TiW$_{2}$Al$_{5}$ [No. 123]
functional: N12
density of states within about 0.4 eV of the Fermi level: 0.636 states/eV per atom

Zr4PdAu [P4/mmm]
functional: DFT (PBEsol)
density of states within about 0.4 eV of the Fermi level: 0.653 states/eV per atom
shear modulus (Hill average): 49.36 GPa
Young's modulus (Hill average): 131.9 GPa
elastic constant C11: 206.2 GPa
elastic constant C12: 86.56 GPa
elastic constant C13: 117.8 GPa

Hf$_{2}$GaAl$_{3}$ [No. 166], neutral Hf$_{Ga}$, 24-atom supercell
functional: r2SCAN meta-GGA
density of states within about 0.4 eV of the Fermi level: 0.425 states/eV per atom

FeRh$_{2}$Al$_{3}$ [No. 123], neutral V$_{Rh}$, 24-atom supercell
functional: DFT-LDA
density of states within about 0.4 eV of the Fermi level: 0.552 states/eV per atom